1. fluorinated α-Al2O3(0001), with 15.3 bridging F per nm², etch step *AlF3 + *O + HF(g) + H2O(g) → *AlF3-F + *O-H + H2O(g) (HF splitting its H-F bond over AlF3 and O, with H2O as the proton's relay), 1.37 nm² supercell: transition-state theory on HSE06-D3(BJ)//r2SCAN+rVV10 (remark: not checked against measurements; a lower path may exist; a surface atom is also pulled from its site) common logarithm of the rate coefficient in s⁻¹ for crossing the barrier from the adsorbed state at 25 °C -44.6, common logarithm of the rate coefficient in s⁻¹ for crossing the barrier from the adsorbed state at 250 °C -21.1, common logarithm of the rate coefficient in s⁻¹ for crossing the barrier from the adsorbed state at 600 °C -8.7
2. H-covered 2×2 GaP(001) surface, neutral Zn atom on Ga's site, each dimer carrying one hydrogen atom, supercell area 1.18 nm²: RPBE//r2SCAN+rVV10 (remark: r2SCAN+rVV10 missed its lab check) segregation energy from the tenth atomic layer to the second atomic layer (negative if favourable) -0.22 eV, segregation energy from the tenth atomic layer to the fourth atomic layer (negative if favourable) -0.21 eV, segregation energy from the tenth atomic layer to the sixth atomic layer (negative if favourable) -0.01 eV, segregation energy from the tenth atomic layer to the eighth atomic layer (negative if favourable) -0.03 eV
3. an isolated pair of neutral Be and Co atoms, lowest electronic state found, head-on collision, by centre-of-mass energy: scalar-relativistic LDA (remark: not checked against measurements) r_min at 1 eV 1.290 Å, r_min at 3 eV 1.206 Å, r_min at 10 eV 1.041 Å, r_min at 30 eV 0.846 Å, r_min at 100 eV 0.644 Å, r_min at 300 eV 0.460 Å
4. reaction [NbO(C2H4NO2)(OH)2(H2O)](aq) ⇌ [NbO(C2H4NO2)(OH)3]⁻(aq) + H⁺(aq), ligand, in any protonation state: glycinate: r2SCAN-D4/SMD//B3LYP-D4 with 12 explicit outer waters (remark: the same calculation in ωB97M-V/SMD missed its lab check; the method's mean absolute error on like measurements is 2.6 log units) acid ionization constant (pK_a) at 25 °C 2.9
5. interstitial Ga in amorphous In2O3, q = +3 e, averaged over the simulation cells: DD-PBE0 on r2SCAN geometries (remark: not checked against measurements; a learned potential made the glass) migration energy barrier to a distance of 10 Å, referenced to the lowest site 2.44 eV
6. an isolated pair of neutral V and Cd atoms, lowest electronic state found, relative to the separate atoms: scalar-relativistic Hartree-Fock (remark: not checked against measurements) interatomic potential at 1.2 Å 66.54 eV, interatomic potential at 1.3 Å 45.93 eV, interatomic potential at 1.4 Å 32.04 eV, interatomic potential at 1.5 Å 22.35 eV, interatomic potential at 1.6 Å 15.82 eV, interatomic potential at 1.8 Å 8.291 eV
7. amorphous In-Ga-Zn oxide (In:Ga:Zn = 2:3:1), O atom (bonded to 3 In; 3.29 Å from the defect) at an O vacancy (charge +2; the missing O was bonded to 2 In, 1 Ga and 1 Zn; nearest metals Ga at 1.7 Å, Zn at 2.1 Å, In at 2.4 Å, In at 2.5 Å and In at 3.5 Å): LAK on r2SCAN geometries (remark: such values missed their lab check; a learned potential made the glass; includes a lasting rearrangement of the glass) C_Q (e²qQ/h) of ¹⁷O -4.24 MHz
8. H adsorbed on the Ru(0001) surface with 1.9 preadsorbed EtCp ligands per nm², 1.59 nm² surface supercell: rev-vdW-DF2 (remark: this method missed its lab check on clean surfaces) energy of formation from H2(g) -0.61 eV
9. 3C-SiC (space group F-43m) doped with 1.8×10²¹ cm⁻³ Bi occupying 3.7% of the C sites, neutral dopants arranged periodically, fixed undoped r2SCAN cell, without spin-orbit interaction: LAK on r2SCAN geometries (remark: not checked against measurements; the valence band edge is ill-defined) Ev(doped) − Ev(undoped) for the lowest sublevel of the split edge -0.313 eV, spectral weight of the lowest sublevel of the split valence band edge 67 %, dopant-induced energy shift of the second-lowest-lying state split from the valence-band edge 1.072 eV, VBM spectral weight (second split component from the bottom) 27 %
10. gas-phase reaction Ge(NEtMe)4 + H2O → Ge(NEtMe)3(OH) + HNEtMe: PBE0-D3(BJ) (remark: not checked against measurements; the barrier from the reactants' complex may be much higher) enthalpy of activation at 298 K (one step, relative to separated reactants) 68.6 kJ mol⁻¹, activation entropy at 298 K and 1 bar for a single step, relative to separated reactants -152 J/(mol K)
11. amorphous SiO2 film surface with an areal OH density of 4.1/nm², reaction O-H* + RuCpEt(CO)2 → O-RuEt(CO)2* + CpH (RuCpEt(CO)2 = dicarbonyl(cyclopentadienyl)(ethyl)ruthenium), 1.45 nm² surface unit cell: ωB97M-V//r2SCAN+rVV10 (remark: r2SCAN+rVV10 missed its lab check on barriers; one patch of a glass that a learned potential made; the adsorbed and transition states count from slightly different forms of the surface; the reference surface relaxed to a lower form; the slab has a lower form) reaction barrier from the adsorbed state 1.61 eV
12. an isolated pair of neutral O and Hf atoms, lowest electronic state found, relative to the separate atoms: scalar-relativistic Hartree-Fock (remark: not checked against measurements) interatomic potential at 0.5 Å 845.5 eV, interatomic potential at 0.6 Å 462.5 eV, interatomic potential at 0.7 Å 257.3 eV